- Y5Co2Sn (space group I4/mcm): r²SCAN E_f -0.3 eV/atom
- La5Pd5Au2 (space group #12): r²SCAN E_f -0.8 eV/atom
- HfNb2Sb (space group #63): r²SCAN E_f -0.3 eV/atom
- NbV2W3 (space group #12): r²SCAN E_f 0.0 eV/atom
- Pb2CuCl6 (space group #14): r2SCAN+rVV10 E_f -1.2 eV/atom
- Ce5Si3 (space group #193): r²SCAN E_f -0.6 eV/atom
- Cs5Am2S4AtCl8 (space group #71): r2SCAN+rVV10 E_f -1.9 eV/atom
- C12H12Br2CuN2O3 (space group #2): r2SCAN+rVV10 E_f -0.2 eV/atom
- Ca2Ag4ZnGa3 (space group P-4m2): r²SCAN E_f -0.3 eV/atom
- Ca2Co2Ir3B4 (space group Fmmm): r²SCAN E_f -0.5 eV/atom
- Zn5Ga7 (space group #12): r²SCAN E_f 0.1 eV/atom
- K4Au6S5 (space group P-62c): r2SCAN+rVV10 E_f -0.7 eV/atom